* MgNi$_{4}$O$_{8}$ (No. 166): r2SCAN+U, by a search for non-collinear orders total magnetic moment allowing for noncollinear order 0.00 μB per formula unit